Computed values

| compound | case | method | remark | result |
|---|---|---|---|---|
| isolated molybdenum adatom on an unsupported phosphorene monolayer | - | r2SCAN+rVV10 with spin–orbit coupling | the same atoms are lower as another defect; such values missed their lab check | (+1/0) CTL above the VBM -0.34 eV; (+1/0) CTL below the CBM 1.37 eV; Fermi-level position of the +1/0 charge-state transition, with the vacuum level as zero -5.54 eV; (0/−1) CTL above the VBM 1.17 eV; (0/−1) CTL below the CBM -0.14 eV; Fermi-level position of the 0/-1 charge-state transition, with the vacuum level as zero -4.02 eV |
| reaction Hdmap* → dmap* + H* on Al-terminated θ-CuAl2(001) | Hdmap: 1-dimethylamino-2-propanol, dmap: 1-dimethylamino-2-propoxide | RPBE//rev-vdW-DF2 | - | energy barrier for the surface reaction from the adsorbed initial state 0.30 eV; E_TS relative to the gas-phase reactant 0.21 eV |